Cd$_{3}$Ag$_{3}$In$_{2}$ [Fmmm, no. 69]
functional: DFT (r2SCAN)
average distance from Cd to its 12 nearest neighbors: 3.055 Å